Calculated properties

When a substrate-free Hf₀.₅Zr₀.₅O₂ film 6 cation layers thick, cut parallel to the (1̄11) plane of the monoclinic P21/c crystal (Hf and Zr in alternate planes, bare, doped with 1 N for O and 1 F for O per 44 Å² cell, dopants in the outermost cation layer) is calculated with PBEsol on r2SCAN+rVV10 geometries (remark: not checked against measurements), the solution energy of N taking up HF and NH₃ and giving off H₂O is 0.882 eV per N and the Δ(E_vac,near − E_vac,far) on doping (faces near to and far from the dopants) is -0.34 eV.